DFT results

## HgPbS2 (P-4m2)
RPA@r²SCAN results
formation energy from the elements: -0.28 eV/atom

## C8H8O2Te2 (P-1)
r2SCAN meta-GGA results
remark: doubtful: it includes the strain energy of another functional's geometry
formation energy from the elements: -0.11 eV/atom

## Hf9Ni11 (I4/m)
r2SCAN meta-GGA results
formation energy from the elements: -0.42 eV/atom

## Pb4ZnS3Se2 (I4mm)
PET-OMat-S (machine-learned potential) results
formation energy from the elements: -0.49 eV/atom

## CClN (P4/nmm)
DFT-LDA results
formation energy from the elements: 0.28 eV/atom

## NbV4Rh5 (P4/mmm)
BEEF-vdW results
formation energy from the elements: -0.36 eV/atom

## ScRhSi (Pnma)
rVV10 results
remark: doubtful: it includes the strain energy of another functional's geometry
formation energy from the elements: -1.02 eV/atom

## YB12 (yttrium dodecaboride) (Fm-3m)
r²SCAN+D3(BJ) results
formation energy from the elements: -0.28 eV/atom

## SnGe11 (C222)
DFT (PBEsol) results
formation energy from the elements: 0.02 eV/atom

## Ti2Mo2AgCu5 (P4mm)
WC results
remark: doubtful: it includes the strain energy of another functional's geometry
formation energy from the elements: 0.08 eV/atom

## Au3AgSn4 (R3)
DFT (PBEsol) results
formation energy from the elements: -0.13 eV/atom

## Pb4MnSe4Te (I-4)
HSE06 hybrid DFT results
formation energy from the elements: -0.59 eV/atom

## LuAuAg (I4mm)
DFT-LDA results
formation energy from the elements: -0.65 eV/atom

## NaLaTi2O6 (R3)
r2SCAN meta-GGA results
formation energy from the elements: -3.30 eV/atom

## MnFe3Pd (I4mm)
r2SCAN meta-GGA results
formation energy from the elements: -0.08 eV/atom

## ε-Cu3Sn (Pmmn)
r²SCAN+SOC results
remark: doubtful: it includes the strain energy of another functional's geometry
formation energy from the elements: 0.03 eV/atom
observed: formation enthalpy = -32.8 kJ/mol (orthorhombic Cu3Ti type)

## FeSe2I (C2/m)
r2SCAN meta-GGA results
remark: doubtful: it includes the strain energy of another functional's geometry
formation energy from the elements: -0.07 eV/atom

## Mo2SSe3 (Pmm2)
rev-vdW-DF2 results
formation energy from the elements: -0.78 eV/atom

## ordered CdSe0.8Te0.2 (R3m)
BEEF-vdW results
remark: doubtful: it includes the strain energy of another functional's geometry
formation energy from the elements: -0.56 eV/atom

## Cs2Sr2AsSb (P4mm)
r2SCAN meta-GGA results
formation energy from the elements: -1.00 eV/atom

## Ta2WCo5 (Pmmm)
DFT (PBEsol) results
formation energy from the elements: -0.12 eV/atom

## Sb2SeO6 (Ccce)
SevenNet-l3i5 (machine-learned potential) results
formation energy from the elements: -0.90 eV/atom

## Sr4Mg5La (P4/mmm)
optB88-vdW results
remark: doubtful: it includes the strain energy of another functional's geometry
formation energy from the elements: -0.09 eV/atom

## Zr4NbC3N2 (R-3m)
vdW-DF-C09 results
remark: doubtful: it includes the strain energy of another functional's geometry
formation energy from the elements: -1.50 eV/atom